## Ga$_2$MnMoO$_6$ (space group C2/c, monoclinic)
r2SCAN+U results
mean Bader basin volume (Mn): 9.7 Å³
mean Bader basin volume (Ga): 8.8 Å³
mean Bader basin volume (Mo): 10.6 Å³
mean Bader basin volume (O): 13.2 Å³

## VMoRhPt (space group Pmmm)
r2SCAN meta-GGA results
mean Bader basin volume (V): 9.5 Å³
mean Bader basin volume (Mo): 13.7 Å³
mean Bader basin volume (Rh): 15.6 Å³
mean Bader basin volume (Pt): 18.2 Å³

## InMg$_2$SrZn (space group I4mm, tetragonal)
r2SCAN meta-GGA results
mean Bader basin volume (Sr): 21.8 Å³
mean Bader basin volume (Mg): 10.6 Å³
mean Bader basin volume (Zn): 39.9 Å³
mean Bader basin volume (In): 47.5 Å³

## BaP$_4$Rh$_2$ (space group I4/mmm, tetragonal)
r2SCAN meta-GGA results
mean Bader basin volume (Ba): 24.4 Å³
mean Bader basin volume (Rh): 19.0 Å³
mean Bader basin volume (P): 17.5 Å³

## Ba$_5$PdRh (space group C2/c, monoclinic)
r2SCAN meta-GGA results
mean Bader basin volume (Ba): 47.2 Å³
mean Bader basin volume (Rh): 44.1 Å³
mean Bader basin volume (Pd): 50.9 Å³

## Ga$_{16}$Rh$_7$Sc$_6$ (space group Fm$\bar{3}$m, cubic)
r2SCAN meta-GGA results
mean Bader basin volume (Sc): 12.2 Å³
mean Bader basin volume (Rh): 19.8 Å³
mean Bader basin volume (Ga): 16.0 Å³

## MnCm6Si2S14 (space group P3)
r2SCAN meta-GGA results
mean Bader basin volume (Mn): 11.1 Å³
mean Bader basin volume (Cm): 19.2 Å³
mean Bader basin volume (Si): 5.4 Å³
mean Bader basin volume (S): 25.9 Å³

## Al$_4$Ti$_2$Zr$_3$ (space group C2/m, monoclinic)
r2SCAN meta-GGA results
mean Bader basin volume (Zr): 17.5 Å³
mean Bader basin volume (Ti): 14.3 Å³
mean Bader basin volume (Al): 22.0 Å³

## Ni4BiSb12 (space group Im-3)
r2SCAN meta-GGA results
mean Bader basin volume (Ni): 13.9 Å³
mean Bader basin volume (Bi): 28.1 Å³
mean Bader basin volume (Sb): 26.1 Å³

## Ga$_4$La$_2$MgRh$_3$ (space group P$\bar{4}$m2, tetragonal)
r2SCAN meta-GGA results
mean Bader basin volume (La): 21.9 Å³
mean Bader basin volume (Mg): 6.5 Å³
mean Bader basin volume (Rh): 23.7 Å³
mean Bader basin volume (Ga): 18.6 Å³

## Cu$_5$Pt$_6$ (space group P$\bar{1}$, triclinic)
r2SCAN meta-GGA results
mean Bader basin volume (Pt): 16.4 Å³
mean Bader basin volume (Cu): 10.5 Å³

## Hf$_3$N$_4$Sr (space group P6$_3$/mmc, hexagonal)
r2SCAN meta-GGA results
mean Bader basin volume (Sr): 15.8 Å³
mean Bader basin volume (Hf): 11.1 Å³
mean Bader basin volume (N): 13.3 Å³